DFT results

RuIrZnSn(110) surface (P4mm, #99) (slab thickness = 8.8 Å) was studied in DFT (PBE) (remark: doubtful: it includes the strain energy of another functional's geometry), where its surface energy equals 1.37 J/m².
Within EAM (force field), PdNi₅(100) surface (C2/m, #12) (slab thickness = 12.4 Å) is found to have a surface energy of 1.72 J/m².
Within vdW-DF-C09, In₄AlSb₅(010) surface (Cm, #8) (slab thickness = 6.9 Å) (remark: doubtful: it includes the strain energy of another functional's geometry) is found to have a surface energy of 0.59 J/m².
Within DFT (PBEsol), B2 FeCo(110) surface (slab thickness = 5.9 Å) is found to have a surface energy of 2.69 J/m².
The (11-20) surface of In5P2As3 (R3m) (6.5 Å film) was studied in DFT (r2SCAN) (remark: doubtful: it includes the strain energy of another functional's geometry), where its surface energy equals 0.66 J/m².
Within DFT (PBE), the (001) surface of rock-salt TiC (Fm-3m) (4.3 Å film) is found to have a surface energy of 1.83 J/m². When TiC (Fm-3m) is measured, the mean surface energy is 1.19 J/m² (face).
trigonal Te(0001) surface (P3₁21, #152) (slab thickness = 13.9 Å) was studied in MACE-MPA-0 (machine-learned potential) (remark: doubtful), where its surface energy equals 0.27 J/m².
CaC2-type LaC₂(100) surface (slab thickness = 7.8 Å) was studied in DFT (PBEsol), where its surface energy equals 1.17 J/m².
orthorhombic ZnSiN₂(010) surface (Pna2₁, #33) (slab thickness = 6.2 Å) was studied in DFT (PBEsol), where its surface energy equals 2.15 J/m².
Within rigid-ion Morse (force field), the (100) surface of MgZnO2 (Pmn21) (9.8 Å film) is found to have a surface energy of 1.27 J/m².
Within DFT (PBEsol), the (10-10) surface of L11 NiCu (R-3m) (5.7 Å film) is found to have a surface energy of 2.34 J/m².
Within PW91, rutile SnO₂(100) surface (P4₂/mnm, #136) (slab thickness = 7.2 Å) (remark: doubtful: it includes the strain energy of another functional's geometry) is found to have a surface energy of 1.08 J/m².